First-principles data

We ran r2SCAN, for the best-conducting or the mean polarisation on Ca3LaTe4 (Pm-3m) and found that its first plasmon energy E$_p$ (best-conducting or mean polarisation) is 1.15 eV.